Simulation summary

Formula  Space group  Theory  Remark  ΔEf [eV per atom]
AlGeP  P3m1  DFT-LDA  doubtful: it includes the strain energy of another functional's geometry  -0.35
HfV2C2  Immm  RPA@r²SCAN  -  -0.67
Ba3SrI4Br4  Pm  PET-OMat-S (machine-learned potential)  -  -2.14
PdPbCl6  R-3m  DFT (PBEsol)  -  -0.71